Calculated properties

thermal ALD of TiSi₂ on Si-terminated C54 TiSi₂(111) using TiF₄ followed by SiH₃N(CH₃)₂, doses: 10 Pa for 2 s then 100 Pa for 10 s, with 5 s purges; a mean-field microkinetic model on optB88-vdW//rev-vdW-DF2 (worse than guessing on published processes) (remark: this model missed its lab check; some by-products' volatility is assumed; saturation is unsure, as dense layers rebuild the surface; self-limited growth, with solid C favoured); net Si growth per cycle at 400 °C: 1.7 atoms/nm²; net Ti growth per cycle at 400 °C: 0.86 atoms/nm²
WSi₂ thermal ALD with alternating WO₂Cl₂ and SiH₃CH₃ pulses, WO₂Cl₂ first, on Si-terminated tetragonal WSi₂(112), doses: 10 Pa for 2 s then 100 Pa for 10 s, with 5 s purges; a mean-field microkinetic model on optB88-vdW//rev-vdW-DF2 (worse than guessing on published processes) (remark: this model missed its lab check; some by-products' volatility is assumed; saturation is unsure, as dense layers rebuild the surface; no growth of WSi2, with solid C favoured; that may be false, as this functional puts deposition too far uphill; not yet steady); net Si growth per cycle at 300 °C: 0.045 atoms/nm²; net W growth per cycle at 300 °C: 0.00 atoms/nm²
thermal ALD of TaSi₂ on Si-terminated TaSi₂(101̄2) using Ta(CH₃O)₅, SiCl₄ and H₂ in sequence, doses: 10 Pa for 2 s then 100 Pa for 10 s then 100 Pa for 10 s, with 5 s purges; a mean-field microkinetic model on rev-vdW-DF2 (worse than guessing on published processes) (remark: this model missed its lab check; growth from the precursor alone may be false; the model has no sink for the precursor's carbon, so any that stays limits growth; saturation is unsure, as dense layers rebuild the surface; no growth of TaSi2, with solid C favoured; that may be false, as this functional puts deposition too far uphill); net Si growth per cycle at 100 °C: 0.00 atoms/nm²; net Ta growth per cycle at 100 °C: 0.00 atoms/nm²; net Si growth per cycle at 200 °C: 0.00 atoms/nm²; net Ta growth per cycle at 200 °C: 0.00 atoms/nm²